Calculated properties

When an electron trapped by its own lattice distortion in calcium ferrite-type strontium indate is calculated with r2SCAN (remark: no self-trapped carrier was found), the polaron self-trapping energy is 0.00 eV.
When triclinic Y₂BaSi₂O₇F₂ (10-3) (P-1, #2) (terminated by half a layer of O over half a layer of O and F) is calculated with r2SCAN, the occupied surface-state energy relative to the VBM is 0.72 eV, the surface LUMO depth below the bulk conduction band minimum is 0.39 eV and the scalar surface stress ½ Tr f (positive if tensile) is 1.9 N/m.